{"compound": "Sc3Cu4Ga2", "space_group": "P-3m1", "method": "r²SCAN", "colour CIELAB (L*)": 76, "colour CIELAB (a*)": 2, "colour CIELAB (b*)": 5, "colour CIELAB (C*)": 6}
{"compound": "In₄IrEu", "space_group": "Cmcm, No. 63", "method": "r²SCAN", "colour CIELAB (L*)": 81, "colour CIELAB (a*)": 0.00, "colour CIELAB (b*)": 2, "colour CIELAB (C*)": 2}
{"compound": "Au₅PdCa", "space_group": "I-4m2, No. 119", "method": "r²SCAN", "colour CIELAB (L*)": 81, "colour CIELAB (a*)": 1, "colour CIELAB (b*)": 4, "colour CIELAB (C*)": 5}
{"compound": "Sn₄Ir₃NiSr₂", "space_group": "P-4m2, No. 115", "method": "r²SCAN", "colour CIELAB (L*)": 79, "colour CIELAB (a*)": -2, "colour CIELAB (b*)": 7, "colour CIELAB (C*)": 7}
{"compound": "SnSb₃", "space_group": "Pmm2, No. 25", "method": "r2SCAN+rVV10", "colour CIELAB (L*)": 92, "colour CIELAB (a*)": 0.00, "colour CIELAB (b*)": -1, "colour CIELAB (C*)": 1}
{"compound": "AuPtScY", "space_group": "F-43m, No. 216", "method": "r²SCAN", "colour CIELAB (L*)": 70, "colour CIELAB (a*)": 5, "colour CIELAB (b*)": 23, "colour CIELAB (C*)": 24}
{"compound": "NiAgTe₄", "space_group": "P2/m, No. 10", "method": "r2SCAN+rVV10", "colour CIELAB (L*)": 87, "colour CIELAB (a*)": 1, "colour CIELAB (b*)": 4, "colour CIELAB (C*)": 4}
{"compound": "Pd₄CaBa₂Sb₃", "space_group": "P-4m2, No. 115", "method": "r2SCAN+rVV10", "colour CIELAB (L*)": 68, "colour CIELAB (a*)": 11, "colour CIELAB (b*)": 4, "colour CIELAB (C*)": 11}
{"compound": "Ga₈CoSc₂", "space_group": "P4/mmm, No. 123", "method": "r²SCAN", "colour CIELAB (L*)": 83, "colour CIELAB (a*)": -2, "colour CIELAB (b*)": 2, "colour CIELAB (C*)": 3}
{"compound": "RhMo₂Nb₃", "space_group": "Cmmm, No. 65", "method": "r²SCAN", "colour CIELAB (L*)": 85, "colour CIELAB (a*)": 1, "colour CIELAB (b*)": 6, "colour CIELAB (C*)": 6}
{"compound": "IrIn5", "space_group": "Pmma", "method": "r²SCAN", "colour CIELAB (L*)": 85, "colour CIELAB (a*)": 0.00, "colour CIELAB (b*)": 2, "colour CIELAB (C*)": 2}
{"compound": "AlCu₆Ca₁₂", "space_group": "Im-3, No. 204", "method": "r²SCAN", "colour CIELAB (L*)": 85, "colour CIELAB (a*)": -6, "colour CIELAB (b*)": 12, "colour CIELAB (C*)": 14}